Calculated properties

Q: What does HSE06 on r2SCAN geometries give for a Zn atom (bonded to 3 O; to 4 O without the defect; 1.83 Å from the defect) at an O vacancy (charge 0; the missing O was bonded to 1 In, 1 Ga and 1 Zn; nearest metals In at 1.6 Å, Ga at 1.7 Å, Zn at 1.8 Å, In at 3.7 Å and Zn at 4.0 Å) in low-density amorphous structure of InGaZnO$_4$ at 4.75 grams per cubic centimetre (remark: such values missed their lab check; a learned potential made the glass)?
A: The zinc-67 quadrupolar coupling C_Q is -18.4 MHz.